DFT results

TM predicts that a two-dimensional crystal of Se4 Te1 Zr1 in C2/m (1 layer) (remark: doubtful: it includes the strain energy of another functional's geometry) has a ΔEf of -0.7 eV per atom.
HSE predicts that Ba3 Ga2 Si4(110) in C2/m (7.9 Å film) (remark: doubtful: it includes the strain energy of another functional's geometry) has an E_surf of 0.6 J/m^2.